Simulation summary

ZrN (zirconium nitride) (space group Fm-3m, #225), V_N–Cl complex, Cl coordinated by 6 Zr and 12 N | r²SCAN (remark: rough, from a coarse k-mesh) | V_rel 11.7 Å3
α-quartz SiO2 (space group P3221), As on Si's site next to interstitial O, in its lowest form at each charge | HSE (remark: not checked against measurements) | relaxation volume ΔV_rel of the 0 charge state 12.6 Å3
4H-SiC (space group P63mc), Tc on Si's site, in its lowest form at each charge | r²SCAN (remark: not checked against measurements) | relaxation volume ΔV_rel of the +1 charge state, Fermi energy at the valence band edge 5.5 Å3 | relaxation volume ΔV_rel of the +1 charge state, Fermi energy at the conduction band edge 5.8 Å3 | ∂E^f/∂ε_biax, (001) plane, tensile ε > 0, q = +1, EF = VBM -195 meV/% | rate of change of formation energy with axial tensile strain, stress applied along [100] only, charge +1, electron chemical potential at the valence band maximum -78 meV/%
MnP-type NiSi (space group Pnma), interstitial B, in the lowest form on its migration path | RPBE (remark: a rival form or path lies close; not checked against measurements) | V_rel 5.7 Å3